Computed values

[r²SCAN] Ti2GaC MAX phase, temperature: 300 K: median MFP of heat-carrying phonons = 68 nm, median speed of heat-carrying phonons = 4.1 km/s, median relaxation time τ of the heat carriers = 16 ps
[r²SCAN] SmPS4 [I41/acd], at 600 K: median MFP of heat-carrying phonons = 34 nm, median speed of heat-carrying phonons = 2.4 km/s, median relaxation time τ of the heat carriers = 12 ps
[r²SCAN] M'-EuTaO4, temperature: 300 K: median MFP of heat-carrying phonons = 35 nm, median speed of heat-carrying phonons = 2.7 km/s, median relaxation time τ of the heat carriers = 12 ps
[r²SCAN] Pa6NpN12 [R-3], at 300 K: median MFP of heat-carrying phonons = 69 nm, median speed of heat-carrying phonons = 2.9 km/s, median relaxation time τ of the heat carriers = 25 ps
[r2SCAN+U] CuMnO3 [P-1], temperature: 300 K: median MFP of heat-carrying phonons = 65 nm, median speed of heat-carrying phonons = 3.7 km/s, median relaxation time τ of the heat carriers = 14 ps
[r2SCAN+rVV10] orthorhombic GeSe, temperature: 600 K: median MFP of heat-carrying phonons = 11 nm, median speed of heat-carrying phonons = 1.7 km/s, median relaxation time τ of the heat carriers = 5.9 ps
[r²SCAN] V3S4 [C2/m], temperature: 300 K: median MFP of heat-carrying phonons = 56 nm, median speed of heat-carrying phonons = 3.5 km/s, median relaxation time τ of the heat carriers = 16 ps
[r²SCAN] ZnTa2O6 [P42/mnm], at 300 K: median MFP of heat-carrying phonons = 11 nm, median speed of heat-carrying phonons = 2.8 km/s, median relaxation time τ of the heat carriers = 4.0 ps